Simulation summary

PBEsol+U gives BaTiO₂S (P4/mmm) (at a pressure of 2.5 GPa) a mean atomic volume of 16 A^3/atom.
PBE predicts that LaMn₄In₈ (I4/mmm) (remark: doubtful: it includes the strain energy of another functional's geometry) has a ΔEf of 0.0 eV/atom.
PBE0@PBE gives a two-dimensional (2D) nanosheet of As₄Se₃S₃ (ε = +4% along the shortest lattice translation, zero transverse strain) (remark: doubtful) an electron affinity χ of 3.0 eV.
revTPSS gives LiBiO₃ (R3̄c) (at a pressure of 5 GPa) a mean atomic volume of 12 A^3/atom.
PET-OMat-S (machine-learned potential) gives W₂PtNi (Pmmm) a frequency of the lowest Γ-point optical mode (negative values denote imaginary frequencies) of 76.07 1/cm.
r²SCAN predicts that TiNbO₄ (I4₁/a) has a lattice constant a of 4.929 Å, a lattice parameter c of 10.12 Å, a volumetric mass density of 5.530 g/cc, an average nearest-neighbor distance of 1.912 Å and a shortest interatomic distance involving Nb of 2.122 Å.
WC gives MnFeNi₆ (P4/mmm) (+1.6% equibiaxial strain in (001), other strain components zero) a calculated VBM–CBM gap of 0.0 eV.
PBE predicts that CuInSn2O6 (R3) has a ΔEf of -1.3 eV/atom.
r²SCAN predicts that Sn5Ge11 (P3m1) has a calculated VBM–CBM gap of 0.0 eV.
PBEsol gives Mg₂ZnO₃ (I4/mmm) (-1.6% [100] uniaxial strain) a lattice parameter c of 12.75 Å, a volumetric mass density of 4.769 g/cc, an average nearest-neighbor distance of 2.104 Å, a shortest O–neighbor distance in the first coordination shell of 2.104 Å, a longest O bond length in the first coordination shell of 2.145 Å and a mean strain normal to the load axis of 0.374 %.
PBEsol gives Co₄Hf₄Si₇ (I4/mmm) (+2% strain along [001], no Poisson relaxation) an average DOS within approximately ±0.4 eV of the Fermi level of 0.473 states/eV per atom and a uniaxial stress σ (positive in tension) of 7.155 GPa.
HSE06 predicts that YScInN3 (P3m1) (+1.5% biaxial strain in the (0001) plane) has a calculated min. direct gap of 3.222 eV.